Q: What does r²SCAN+rVV10 give for Ga<sub>Nb</sub> in NbLaBa<sub>2</sub>O<sub>6</sub> (C2/m, no. 12) (1/4 substitution)?
A: The net spin moment of the cell is 2 μB and the largest spin moment on one atom is 0.301 μB.

Q: What does DFT-PBEsol give for Pd<sub>W</sub> in WBa<sub>2</sub>O<sub>5</sub> (Pnma, no. 62) (1/4 substitution)?
A: The net spin moment of the cell is 2 μB and the largest spin moment on one atom is 0.495 μB.

Q: What does DFT-r2SCAN give for neutral V<sub>Ti</sub> in TiCr<sub>2</sub>O<sub>4</sub> (C2/c, no. 15) (supercell size: 28 atoms)?
A: The net spin moment of the cell is 0.000 μB and the largest spin moment on one atom is 3.025 μB.

Q: What does HSE12 give for neutral V<sub>Mn</sub> (4-fold site) in cubic quadruple perovskite Mn<sub>7</sub>LaO<sub>12</sub> (supercell size: 40 atoms)?
A: The net spin moment of the cell is 49 μB and the largest spin moment on one atom is 3.681 μB.

Task: estimate the DFT-r2SCAN result for neutral C<sub>i</sub> in Co<sub>7</sub>Mn (Fm-3m, no. 225) (supercell size: 32 atoms) (remark: doubtful).
Answer: net spin moment of the cell 62.02 μB

Task: estimate the DFT-PBEsol result for Sb<sub>Si</sub> in AlCaSiO<sub>4</sub>F (C2/c, no. 15) (1/4 substitution).
Answer: net spin moment of the cell 1 μB and largest spin moment on one atom 0.206 μB

Q: What does DFT-PBEsol give for Ni<sub>2</sub>Ba<sub>6</sub>SiO<sub>7</sub> (P1, no. 1) (far configuration)?
A: The net spin moment of the cell is 4 μB and the largest spin moment on one atom is 1.153 μB.

Q: What does SCAN+rVV10 give for neutral V<sub>Au</sub> in AuCa<sub>2</sub>O<sub>2</sub>Br (R-3m, no. 166) (supercell size: 24 atoms)?
A: The net spin moment of the cell is 1 μB and the largest spin moment on one atom is 0.384 μB.

Q: What does DFT-r2SCAN give for Pb<sub>Sb</sub> (7-fold site) in Ba<sub>5</sub>Sb<sub>4</sub> (P2<sub>1</sub>/c, no. 14) (1/16 substitution)?
A: The net spin moment of the cell is 1 μB.

Q: What does DFT-r2SCAN give for I<sub>Se</sub> (6-fold site) in MnCaSrSe<sub>3</sub> (Cmcm, no. 63) (1/18 substitution) (remark: not the ground state)?
A: The net spin moment of the cell is 29 μB and the largest spin moment on one atom is 4.331 μB.

Task: estimate the DFT-PBEsol result for neutral Ni<sub>Ta</sub> in Ni<sub>5</sub>Ta (F-43m, no. 216) (supercell size: 24 atoms) (remark: doubtful).
Answer: net spin moment of the cell 0.554 μB and largest spin moment on one atom 0.176 μB

Q: What does WC give for Cu substituting for Fe in Fe2TlSe2 (I4/mmm) (1 in 10)?
A: The net spin moment of the cell is 30.89 μB and the largest spin moment on one atom is 3.120 μB.

Task: estimate the DFT-PBEsol result for neutral V<sub>H</sub> (site 2 of 2) in RbSiH<sub>3</sub> (P2<sub>1</sub>/m, no. 11) (supercell size: 30 atoms).
Answer: net spin moment of the cell 1 μB and largest spin moment on one atom 0.061 μB

Q: What does HLE16 give for Sn<sub>I</sub> (site 1 of 2) in AuRbI<sub>4</sub>O<sub>12</sub> (C2, no. 5) (1/8 substitution)?
A: The net spin moment of the cell is 1 μB and the largest spin moment on one atom is 0.237 μB.

Task: estimate the DFT-PBEsol result for Au<sub>Hg</sub> in HgCd<sub>3</sub>S<sub>3</sub>Se (Cm, no. 8) (1/4 substitution) (remark: doubtful: the moment doesn't fit the electron count, so bands are partly filled on this k-mesh).
Answer: net spin moment of the cell 0.555 μB and largest spin moment on one atom 0.124 μB

Q: What does r²SCAN+D3(BJ) give for Br substituting for O (6-fold site) in tetragonal SrTiO3 (I4/mcm) (1 in 24) (remark: doubtful)?
A: The net spin moment of the cell is 0.262 μB and the largest spin moment on one atom is 0.035 μB.

Q: What does r²SCAN+D3(BJ)-ATM give for In<sub>Ti</sub> (site 2 of 2) in Ti<sub>3</sub>Sr<sub>2</sub>O<sub>8</sub> (C2/m, no. 12) (1/6 substitution)?
A: The net spin moment of the cell is 1 μB and the largest spin moment on one atom is 0.472 μB.

Q: What does DFT-PBEsol give for a neutral I-on-Pd antisite in Rb2PdI6 (I4/m) (36-atom cell) (remark: doubtful)?
A: The net spin moment of the cell is 0.498 μB and the largest spin moment on one atom is 0.112 μB.

Q: What does r²SCAN+D3(BJ) give for Cd<sub>Al</sub> (site 2 of 4) in Al<sub>2</sub>TeSe (P3m1, no. 156) (1/16 substitution) (remark: doubtful: the moment doesn't fit the electron count, so bands are partly filled on this k-mesh)?
A: The net spin moment of the cell is 0.556 μB and the largest spin moment on one atom is 0.028 μB.

Task: estimate the SCAN+rVV10 result for neutral V<sub>Al</sub> (4-fold site) in Al<sub>2</sub>NiO<sub>4</sub> (Imma, no. 74) (supercell size: 28 atoms).
Answer: net spin moment of the cell 4.999 μB and largest spin moment on one atom 1.221 μB

Q: What does DFT (LDA) give for Ga substituting for Te in Bi2TeO5 (Aem2) (1 in 4)?
A: The net spin moment of the cell is 0.999 μB and the largest spin moment on one atom is 0.125 μB.

Task: estimate the DFT-r2SCAN result for Sn substituting for Nb in GdNbO4 (C2/c) (1 in 4).
Answer: net spin moment of the cell 27 μB and largest spin moment on one atom 6.744 μB

Task: estimate the DFT (LDA) result for Bi<sub>Ca</sub> in orthorhombic CaCl<sub>2</sub> (Pnnm, no. 58) (1/8 substitution).
Answer: net spin moment of the cell 1 μB and largest spin moment on one atom 0.875 μB

Q: What does DFT-r2SCAN give for Cu<sub>Be</sub> in Zn<sub>2</sub>BeS<sub>3</sub> (Imm2, no. 44) (1/5 substitution)?
A: The net spin moment of the cell is 1 μB and the largest spin moment on one atom is 0.401 μB.